{"compound": "baddeleyite-type HfO₂", "system": "Br-on-O substitution (Br_O), charge 0, spin 1/2, on the O site with 3 Hf at a mean 2.08 Å, about C1 symmetry, nucleus: Hf with 7 O at 2.05 to 2.24 Å, 3.47 Å from the atom with the most spin", "method": "PBEsol on HSE06 geometries", "spin density integrated over the atom's Voronoi cell [electrons]": 0.015}
{"compound": "low-density non-crystalline InGaZnO₄ (mass density 5.53 g/cm³)", "system": "O atom (of a hydroxyl; neighbours In at 2.18 Å (which has 5 O), In at 2.30 Å (5 O), In at 2.35 Å (6 O); H at 0.977 Å; 0.98 Å from the defect) at interstitial H (charge +1; as a hydroxyl; nearest metals In at 2.6 Å, In at 2.6 Å, In at 2.7 Å, Ga at 2.8 Å and Ga at 2.8 Å)", "method": "r2SCAN with half a core hole", "remark": "such values missed their lab check; a learned potential made the glass; includes a lasting rearrangement of the glass", "O K-edge NEXAFS onset shift referenced to the same atom without the defect [eV]": 2.02, "O K-edge absorption centroid shift relative to the same atom without the defect [eV]": 1.39}
{"compound": "amorphous In-Ga-Zn oxide (In:Ga:Zn = 2:3:1)", "system": "In atom (bonded to 5 O at 2.08 to 2.18 Å), defect-free, quenched sample 7", "method": "LAK on r2SCAN geometries", "remark": "such values missed their lab check, which had only other elements; a learned potential made the glass", "¹¹⁵In quadrupolar coupling constant C_Q [MHz]": 249}
{"compound": "Al₃Ru₂", "space_group": "No. 139", "system": "Ni diffusion by exchange with a vacancy, substitutional on the Al site, paired with an Al vacancy, chemical potentials limited by the elemental phases or spontaneous vacancy formation, competing compounds neglected", "method": "DFT (r2SCAN)", "remark": "this method missed its lab check; an upper bound; diffusion in real samples may be far faster", "Ea for diffusion, equilibrium cv, Ru-rich [eV]": 2.89, "Ea for diffusion, equilibrium cv, Al-rich [eV]": 4.17}
{"compound": "dissociation of Ti(CH₃)Cl₃* into Ti(CH₂)Cl₃* and H* on the Si-terminated C54 TiSi₂(111) surface precovered with 5.9 I atoms/nm²", "system": "simulation cell of 1.36 nm² in the surface plane", "method": "optB88-vdW//rev-vdW-DF2", "remark": "the same calculation in rev-vdW-DF2 missed its lab check on clean surfaces' barriers; the layer has a lower arrangement that the search missed; the surface itself rearranges", "TS energy vs. gas-phase reactant [eV]": 1.31}
{"compound": "non-crystalline Mo₄₈Si₁₂N₄₀", "system": "generated by melt quenching", "method": "r2SCAN on PBEsol geometries", "remark": "a learned potential made the glass", "approximate fraction of the projected DOS at the Fermi energy on Mo atoms [%]": 90, "approximate fraction of the projected DOS at the Fermi energy on Si atoms [%]": 2, "approximate fraction of the projected DOS at the Fermi energy on N atoms [%]": 8}
{"compound": "amorphous In-Zn-O with In:Zn = 1:1", "system": "In atom (neighbours O at 2.04, 2.04, 2.10, 2.20 and 2.59 Å; nearest metal Zn at 3.00 Å; 2.74 Å from the defect) at an O vacancy (charge +2; the missing O was bonded to 4 In; nearest metals In at 2.6 Å, In at 2.7 Å, In at 2.7 Å, In at 2.8 Å and Zn at 3.4 Å)", "method": "HSE06 ΔSCF on r2SCAN geometries", "remark": "not checked against measurements; a learned potential made the glass; includes a lasting rearrangement of the glass; without the cell's charged background, about 0.2 eV higher per unit of positive charge", "In 3d chemical shift in binding energy, referenced to the average of all In sites in the defect-free film [eV]": 0.55}
{"compound": "4H-CSi", "system": "Re-on-C substitution (Re_C), 4H polytype, C k site, charge state +3, Re relaxed off-site, free-carrier scattering neglected, defect concentration 1×10²⁰ cm⁻³", "method": "PBEsol (partly with r2SCAN force constants) + T-matrix and Boltzmann transport", "remark": "the same calculation in r2SCAN missed its lab check on dopants that give free carriers; the defect's scattering is probably a little low; from a small supercell, whose images affect the defect strongly", "300 K lattice thermal conductivity k⊥c [W/m-K]": 91.9, "κph(300 K) along c [W/m-K]": 86.8}
{"compound": "shorted FeCAP made of (001)-oriented Pca21 Hf₀.₅Zr₀.₅O₂ and W(110) electrodes", "system": "8 cation planes thick, ordered alloy, bcc W strained to fit the film, abrupt single-domain model, polarization counted from cubic fluorite, with Mg in place of all the outermost cations and 1 O removed for each outermost cation at its top interface, polarized toward the top interface", "method": "HSE06 band edges on the r2SCAN+rVV10 line-up", "remark": "this method missed its lab check; the film became distorted at an interface", "Schottky barrier for electrons ΦBn (P away from the contact) [eV]": 2.04, "electron Schottky barrier height with polarization pointing toward the interface [eV]": 2.75, "EF − EV at the interface that the polarisation points away from [eV]": 3.73, "hole Schottky barrier height with polarization pointing toward the interface [eV]": 3.02}
{"compound": "near-interface H interstitial in SiO₂/Ge(001)", "system": "1.0 Å from interface 2 in a-SiO₂, bonded to 1 O for q = +1 and to 1 Ge for q = -1", "method": "TASK", "remark": "one site in one model; its rebonding leaves an atom further out short of a bond; the H stays a proton, with its electrons on the stack's own atoms; its depth differs with its charge; the same calculation in HSE06 missed its lab check", "effective correlation energy U_eff at charge state 0 [eV]": -0.49}
{"compound": "a-InGaZnO (In:Ga:Zn = 1:1:4)", "system": "O atom (neighbours Ga at 1.90 Å (which has 4 O), Zn at 2.03 Å (4 O), Zn at 2.14 Å (4 O), In at 2.17 Å (4 O)), melt-quench model no. 6, without defects, 1 eV smearing, energy calibration from the experimental ZnO peak position", "method": "r2SCAN with a full core hole", "remark": "such values missed their lab check; a learned potential made the glass", "oxygen K-edge XAS onset (0.25 Mb cross-section threshold) [eV]": 531.96, "centroid energy of the O K-edge absorption spectrum between 528 and 548 eV [eV]": 538.44, "O K-edge XANES peak energy (peak 1 of 3) [eV]": 535.1, "O K-edge photoabsorption peak location (no. 2 of 3) [eV]": 537.6, "E_peak (O K-edge absorption, peak 3 of 3) [eV]": 544.4}
{"compound": "aqueous-phase hydrolysis of the Al-Sb linkage by H₃O⁺ in the Al(OH)₂(H₂O)-SbH₂ cluster representing AlSb", "system": "hydrolysis reaction, 3 additional explicit waters, etchant concentration 1 mol/L", "method": "ωB97M-V/SMD//B3LYP-D4", "remark": "this method missed its lab check; includes the metal's uptake of water; the metal may hold too few waters", "ΔG_TS1 vs. separate reactants (Al-Sb breaking, 25 °C) [kJ/mol]": 13.8, "Gibbs energy of the intermediate relative to the separated reactants, with the bond broken and no new group other than water on the metal, 25 °C [kJ/mol]": -21.6, "Gibbs free energy change from the isolated reactants to the second transition state (hydrogen transfer) at 25 °C [kJ/mol]": -13.0, "Gibbs free energy of the product complex relative to the separated reactants at 25 °C [kJ/mol]": -84.1}
{"compound": "the Σ9 (221)[1-10] symmetric tilt grain boundary in fcc Cu", "system": "pulled along its normal at 0 K with the lateral lattice held, 80-site bicrystal 5.1 Å across at its narrowest with boundaries 12 Å apart, 450 eV cutoff, strain counted from the clean bicrystal's length", "method": "DFT (r2SCAN)", "maximally elongated Cu–Cu bond length at maximum stress [Å]": 2.84, "radius of the largest void, to the nearest nucleus, at the highest stress [Å]": 2.2, "largest lateral relative displacement of neighbouring atom pairs at maximum stress [Å]": 0.1}
{"compound": "Al₃Pt₂", "space_group": "No. 164", "system": "free-standing wire, 0.81 nm across and running along [0001],, 17-atom Al₁₀Pt₇ repeat unit", "method": "RPBE on rescaled r2SCAN geometries", "N(EF) [states/(eV atom)]": 0.518}
{"compound": "zinc-blende AlP", "space_group": "F-43m", "system": "Ta on Al's site, charge +2, no free-carrier scattering, 1e20 defects/cm³", "method": "HSE06 (partly with r2SCAN force constants) + T-matrix and Boltzmann transport", "remark": "the same calculation in r2SCAN missed its lab check on dopants that give free carriers; the defect's scattering is probably a little low; from a small supercell, whose images affect the defect strongly", "phononic thermal conductivity kph at 200 K [W/m-K]": 41.2, "phononic thermal conductivity kph at 400 K [W/m-K]": 26.7, "phononic thermal conductivity kph at 600 K [W/m-K]": 20.2}
{"compound": "β-Si₃N₄(0001) functionalized with NH₂ at 6.0/nm² and NH at 6.0/nm²", "system": "band of the bend of NH bonded to Ru and Si (mixed with the bend of CH bonded to two C and Ru; the higher in wavenumber of 2 such; one mode per cell) at the reacting site after the step N-H* + Ru(EtCp)(dmpd) → N-Ru(EtCp)* + Hdmpd (dmpd = 2,4-dimethylpentadienyl), lateral cell size 1.5 nm²", "method": "rev-vdW-DF2", "remark": "not checked against measurements; the product may have lower forms", "IR intensity per cell with the field normal to the surface [km/mol]": 38}